Simulation summary

We ran rev-vdW-DF2 on r2SCAN+rVV10 geometries on one W atom on a free-standing 1H-MoS₂ monolayer with an S tetravacancy, two adjacent sites vacant in both the top and bottom faces (remark: the same calculation in r2SCAN+rVV10 missed its lab check; at its deepest site the atom has taken the place of one Mo, which it pushed off) and found that its adsorption energy at the most stable site, relative to the isolated atom (positive = bound) is 6.93 eV and its most favorable site energy, adatom on the perfect sheet as reference is -4.79 eV.
When the Ru-H pair (Ru on Mo's site and interstitial H) in Mo (Im-3m) (108-site supercell, 1.75 Å apart, sharing 2 host neighbours, H beside 3 Mo) is calculated with RPBE on rescaled r2SCAN geometries (remark: not checked against measurements), the Eb (positive if bound) is 0.113 eV.
When the Ni_Cu + H_i defect complex in copper (No. 225) (108-site supercell, 1.64 Å apart, sharing 4 host neighbours, H beside 5 Cu) is calculated with RPBE on rescaled r2SCAN geometries (remark: not checked against measurements), the Eb (positive if bound) is 0.186 eV.
We ran r2SCAN on the Al_Ru–P_Ru defect pair in ruthenium (No. 194) (96-site supercell, 2.95 Å apart, on lattice sites 2.71 Å apart, sharing 3 host neighbours) (remark: this method missed its lab check on indium's pairs in Cu and Ag; the interaction reaches far, so further shells and periodic images may matter; may not be converged with the k-mesh) and found that its Eb (positive if bound) is -0.007 eV.
We ran RPBE on rescaled r2SCAN geometries on the interstitial-interstitial C–N complex in rhodium (No. 225) (108-site supercell, 4.67 Å apart, sharing no host neighbours, C beside 6 Rh, N beside 6 Rh) (remark: not checked against measurements) and found that its Eb (positive if bound) is -0.017 eV.
We ran r2SCAN on the Ti_Al + C_i defect complex in ruthenium aluminide (No. 221) (CsCl type structure, 108-site supercell) (remark: not checked against measurements) and found that its binding energy Eb in the most energetically favorable arrangement identified (positive values indicate attraction) is -0.007 eV.
When the Cu-F complex (substitutional Cu and off-center substitutional F on two Al sites) in aluminum (No. 225) (108-site supercell, 4.51 Å apart, on lattice sites 4.88 Å apart, sharing 1 host neighbour, F beside 3 Al) is calculated with PBEsol on rescaled r2SCAN geometries (remark: the same calculation in r2SCAN missed its lab check on indium's pairs in Cu and Ag; may include binding to the vacancy beside F; may not be converged with the k-mesh), the Eb (positive if bound) is 0.034 eV.
When one Sr atom on free-standing monolayer 1T-ZrS2 with one S vacancy in the upper face is calculated with r2SCAN+rVV10 (remark: this method missed its lab check), the adsorption energy at the most stable site, relative to the isolated atom (positive = bound) is 3.82 eV, the transition-state energy for penetration relative to the free atom is 0.02 eV, the energy relative to bulk Sr at its deepest site is -1.84 eV, the formation energy of the pass-through transition state, referenced to bulk Sr is 2.00 eV, the most favorable site energy, adatom on the perfect sheet as reference is 0.32 eV and the relative energy of the pass-through transition state (zero: adatom on pristine sheet) is 4.16 eV.
When single Y atom on freestanding pristine monolayer MoTe₂ in the 1H phase is calculated with rev-vdW-DF2 on r2SCAN+rVV10 geometries (remark: the same calculation in r2SCAN+rVV10 missed its lab check; at its deepest site the atom has taken the place of one Mo, which it pushed off), the adsorption energy at the most stable site, relative to the isolated atom (positive = bound) is 3.03 eV.
We ran RPBE on rescaled r2SCAN geometries on the interstitial-interstitial C–F complex in copper dialuminide (No. 140) (θ phase structure, 96-site supercell, 3.10 Å apart, sharing no host neighbours, C beside 4 Al, F beside 2 Al) (remark: not checked against measurements; the interaction reaches far, so further shells and periodic images may matter) and found that its Eb (positive if bound) is 0.210 eV.
When one Si atom on free-standing monolayer h-BN with a four-atom hole (one B and its three neighbours) is calculated with RPBE-D3(0) on r2SCAN+rVV10 geometries (remark: barely checked against measurements), the adsorption energy at the most favorable site (isolated-atom reference, positive if exothermic) is 2.41 eV and the lowest-energy-site energy relative to adsorption on the pristine layer is -1.76 eV.
When the As_Si–As_Si defect pair in nickel monosilicide (No. 62) (MnP type structure, 96-site supercell, 3.19 Å apart, on lattice sites 3.16 Å apart, sharing 2 host neighbours) is calculated with r2SCAN (remark: not checked against measurements), the Eb (positive if bound) is 0.027 eV.
We ran r2SCAN on the Ti-O pair (Ti on Al's site and O off-centre on a vacant Ni site) in NiAl (Pm-3m) (CsCl type structure, 108-site supercell, 4.50 Å apart, on lattice sites 4.75 Å apart, sharing no host neighbours, O beside 4 Al and 1 Ni) (remark: not checked against measurements; may include binding to the vacancy beside O) and found that its Eb (positive if bound) is 0.058 eV.
We ran rev-vdW-DF2 on r2SCAN+rVV10 geometries on Ta adatom on free-standing 1H-MoSe₂ monolayer with a MoSe_3 vacancy cut from the upper face, one Mo removed with three of its Se neighbours (remark: the same calculation in r2SCAN+rVV10 missed its lab check) and found that its adsorption energy at the most stable site, relative to the isolated atom (positive = bound) is 9.23 eV, its transition-state energy for penetration relative to the free atom is -8.02 eV, its most favorable site energy, adatom on the perfect sheet as reference is -6.90 eV and its relative energy of the pass-through transition state (zero: adatom on pristine sheet) is -5.68 eV.
We ran HSE06+rVV10 on r2SCAN+rVV10 geometries on one scandium atom on free-standing monolayer 1H-WSe₂ with oxygen in place of one selenium of the upper face (remark: the same calculation in r2SCAN+rVV10 missed its lab check) and found that its adsorption energy at the most stable site, relative to the isolated atom (positive = bound) is 2.93 eV, its transition-state energy for penetration relative to the free atom is -0.03 eV, its most favorable site energy, adatom on the perfect sheet as reference is -1.75 eV and its relative energy of the pass-through transition state (zero: adatom on pristine sheet) is 1.15 eV.
When one Re atom on a free-standing 1H-WSe₂ monolayer with an Se tetravacancy, two adjacent sites vacant in both the top and bottom faces is calculated with HSE06+rVV10 on r2SCAN+rVV10 geometries (remark: the same calculation in r2SCAN+rVV10 missed its lab check; at its deepest site the atom has taken the place of one W, which it pushed off), the adsorption energy at the most stable site, relative to the isolated atom (positive = bound) is 5.71 eV and the most favorable site energy, adatom on the perfect sheet as reference is -5.16 eV.
We ran HSE06+rVV10 on r2SCAN+rVV10 geometries on 1T-PtS₂ monolayer, free-standing, with one top-side S point vacancy and one Pb atom (remark: the same calculation in r2SCAN+rVV10 missed its lab check) and found that its adsorption energy at the most stable site, relative to the isolated atom (positive = bound) is 3.91 eV and its most favorable site energy, adatom on the perfect sheet as reference is -2.36 eV.
We ran HSE06+rVV10 on r2SCAN+rVV10 geometries on an isolated Ta atom on suspended single-layer h-BN containing a V_B, strained 2% biaxially in tension (remark: the same calculation in r2SCAN+rVV10 missed its lab check) and found that its adsorption energy at the most stable site, relative to the isolated atom (positive = bound) is 12.12 eV, its transition-state energy for penetration relative to the free atom is -11.48 eV, its most favorable site energy, adatom on the perfect sheet as reference is -11.31 eV and its relative energy of the pass-through transition state (zero: adatom on pristine sheet) is -10.66 eV.
When the interstitial-interstitial C–H complex in cobalt (No. 225) (108-site supercell, 4.98 Å apart, sharing no host neighbours, C beside 6 Co, H beside 6 Co) is calculated with r2SCAN (remark: not checked against measurements; r2SCAN overstates cobalt's moment), the Eb (positive if bound) is 0.003 eV.
When the Ti_Nb + O_i defect complex in niobium (No. 229) (108-site supercell, 2.15 Å apart, sharing 4 host neighbours, O beside 5 Nb) is calculated with r2SCAN (remark: not checked against measurements), the Eb (positive if bound) is 0.209 eV.
When single Nb atom on free-standing monolayer 1H-WSe₂ with a V_WSe6 vacancy complex (one W and its six Se neighbours missing) is calculated with rev-vdW-DF2 on r2SCAN+rVV10 geometries (remark: the same calculation in r2SCAN+rVV10 missed its lab check; includes a lasting relaxation of the sheet; the empty opening is metastable), the adsorption energy at the most stable site, relative to the isolated atom (positive = bound) is 8.72 eV and the most favorable site energy, adatom on the perfect sheet as reference is -6.73 eV.
We ran r2SCAN+rVV10 on a single Cl atom interacting with a perfect free-standing graphene monolayer (remark: barely checked against measurements) and found that its adsorption energy at the most favorable site (isolated-atom reference, positive if exothermic) is 0.89 eV and its deepest-site energy referenced to half the gas-phase Cl₂ energy, negative if favorable is 0.40 eV.
When the Mn_Ir + N_i defect complex in iridium (No. 225) (108-site supercell, 4.22 Å apart, sharing 1 host neighbour, N beside 4 Ir) is calculated with r2SCAN (remark: not checked against measurements; the functionals find different magnetic states), the Eb (positive if bound) is 0.057 eV.
We ran r2SCAN+rVV10 on 1T-PtS₂ monolayer, free-standing, with one top-side S point vacancy and one Cd atom (remark: this method missed its lab check) and found that its adsorption energy at the most stable site, relative to the isolated atom (positive = bound) is 1.22 eV, its transition-state energy for penetration relative to the free atom is 0.98 eV, its energy relative to bulk Cd at its deepest site is 0.11 eV, its formation energy of the pass-through transition state, referenced to bulk Cd is 2.31 eV, its most favorable site energy, adatom on the perfect sheet as reference is -0.91 eV and its relative energy of the pass-through transition state (zero: adatom on pristine sheet) is 1.29 eV.
When one zirconium atom on free-standing monolayer 1H-MoTe₂ with oxygen in place of one tellurium of the upper face is calculated with HSE06+rVV10 on r2SCAN+rVV10 geometries (remark: the same calculation in r2SCAN+rVV10 missed its lab check; at its deepest site the atom has taken the place of one Mo, which it pushed off), the adsorption energy at the most stable site, relative to the isolated atom (positive = bound) is 7.33 eV and the most favorable site energy, adatom on the perfect sheet as reference is -4.75 eV.
When isolated Cr atom on free-standing monolayer 1H-MoS₂ stretched biaxially by 4%, with two closest-spaced S vacancies on opposite faces is calculated with RPBE on r2SCAN+rVV10 geometries (remark: the same calculation in r2SCAN+rVV10 missed its lab check), the adsorption energy at the most stable site, relative to the isolated atom (positive = bound) is 2.42 eV, the transition-state energy for penetration relative to the free atom is -0.54 eV, the most favorable site energy, adatom on the perfect sheet as reference is -1.24 eV and the relative energy of the pass-through transition state (zero: adatom on pristine sheet) is 0.65 eV.
We ran HSE06+rVV10 on r2SCAN+rVV10 geometries on Mn adatom on freestanding pristine 1H-WSe₂ monolayer, biaxially stretched by 6% (remark: the same calculation in r2SCAN+rVV10 missed its lab check) and found that its adsorption energy at the most stable site, relative to the isolated atom (positive = bound) is 1.40 eV and its transition-state energy for penetration relative to the free atom is -0.44 eV.
We ran r2SCAN+rVV10 on In adatom on freestanding pristine 1H-MoS₂ monolayer, biaxially stretched by 6% (remark: this method missed its lab check) and found that its adsorption energy at the most stable site, relative to the isolated atom (positive = bound) is 2.31 eV, its transition-state energy for penetration relative to the free atom is 1.25 eV, its energy relative to bulk In at its deepest site is 0.33 eV and its formation energy of the pass-through transition state, referenced to bulk In is 3.89 eV.
When one O atom on free-standing monolayer h-BN with a single B vacancy whose 3 rim atoms are replaced by O is calculated with RPBE-D3(0) on r2SCAN+rVV10 geometries (remark: barely checked against measurements), the adsorption energy at the most favorable site (isolated-atom reference, positive if exothermic) is 1.76 eV, the deepest-site energy referenced to half the gas-phase O₂ energy, negative if favorable is 1.12 eV and the lowest-energy-site energy relative to adsorption on the pristine layer is -0.16 eV.
We ran HSE06+rVV10 on r2SCAN+rVV10 geometries on one Zn adatom on unsupported monolayer 1H-MoS₂ with both S sites of one vertical column occupied by O (remark: the same calculation in r2SCAN+rVV10 missed its lab check) and found that its adsorption energy at the most stable site, relative to the isolated atom (positive = bound) is 0.29 eV, its transition-state energy for penetration relative to the free atom is 4.15 eV, its most favorable site energy, adatom on the perfect sheet as reference is -0.08 eV and its relative energy of the pass-through transition state (zero: adatom on pristine sheet) is 4.36 eV.
When one H atom on free-standing monolayer 1H-MoS2 with O in place of one S of the upper face is calculated with HSE06-D3(BJ) on r2SCAN+rVV10 geometries (remark: barely checked against measurements), the adsorption energy at the most favorable site (isolated-atom reference, positive if exothermic) is 1.52 eV, the deepest-site energy referenced to half the gas-phase H₂ energy, negative if favorable is 0.74 eV and the lowest-energy-site energy relative to adsorption on the pristine layer is -0.75 eV.
When single Ca atom on freestanding pristine monolayer MoSe₂ in the 1H phase is calculated with r2SCAN+rVV10 (remark: this method missed its lab check), the adsorption energy at the most stable site, relative to the isolated atom (positive = bound) is 1.43 eV, the transition-state energy for penetration relative to the free atom is 2.52 eV, the energy relative to bulk Ca at its deepest site is 0.81 eV and the formation energy of the pass-through transition state, referenced to bulk Ca is 4.76 eV.